* Hf2Zr2S5Se3 in P3m1, phosphorus-on-sulfur substitution (site 5 of 5), 1 in 15: rVV10 (remark: doubtful) computed widest band gap in the vicinity of the Fermi level 0.374 eV
* Hg2Zn3Se5 in Cm, iron-on-zinc substitution (site 1 of 3), 1 in 9: HISS (remark: doubtful: the cell isn't fully relaxed) computed widest band gap in the vicinity of the Fermi level 1.115 eV, computed energy gap between occupied and unoccupied states 1.115 eV, total magnetic moment per cell 4 μ_B, maximum site-projected spin moment 3.653 μ_B